Calculated properties

[MS0] TiCo2Al2 [R3m], -2% uniaxial strain along [0001]: DOS within ~0.2 eV of E_F = 0.771 states/eV per atom, spin polarisation of the electronic states near the Fermi level = -12.45 %, largest on-site spin moment = 1.430 μB
[DFT (PBEsol)] Pt3In [I4/mmm], +1.6% [110] uniaxial strain: DOS within ~0.2 eV of E_F = 0.883 states/eV per atom, mean Fermi velocity ⟨v_F⟩ = 3.304 10⁵ m/s, strain-induced change in total energy = 1.741 meV/atom, applied uniaxial stress (σ > 0 for tension) = 2.061 GPa
[DFT (PBEsol)] ZrScFe7 [Cm]: DOS within ~0.2 eV of E_F = 0.831 states/eV per atom, spin polarisation of the electronic states near the Fermi level = -6.00 %, largest on-site spin moment = 2.182 μB
[r2SCAN+rVV10] Rh8Ge [I4/mmm]: DOS within ~0.2 eV of E_F = 1.413 states/eV per atom
[rev-vdW-DF2] HfTaC2 [R-3m], -1% biaxial strain in the (10-10) plane: DOS within ~0.2 eV of E_F = 0.268 states/eV per atom, mean Fermi velocity ⟨v_F⟩ = 7.595 10⁵ m/s, strain-induced change in total energy = 4.640 meV/atom, average of the two in-plane principal stresses (tension taken as positive) = -6.629 GPa
[DFT (PBEsol)] PuIr3B2 [P6/mmm], biaxial ε_∥ = +2.4%, (0001) plane: DOS within ~0.2 eV of E_F = 1.035 states/eV per atom, spin polarisation of the electronic states near the Fermi level = 88.55 %, largest on-site spin moment = 4.814 μB, strain-induced change in total energy = 20.86 meV/atom, average of the two in-plane principal stresses (tension taken as positive) = 10.43 GPa
[r2SCAN meta-GGA] LaTeSe2O [P4/nmm], +2.25% biaxial strain in the (001) plane, other dimensions held: DOS within ~0.2 eV of E_F = 0.167 states/eV per atom, average of the two in-plane principal stresses (tension taken as positive) = 3.842 GPa
[DFT (PBEsol)] barium titanium selenide [P63/mmc], +2% [0001] uniaxial strain, lateral dimensions fixed (remark: doubtful): DOS within ~0.2 eV of E_F = 0.342 states/eV per atom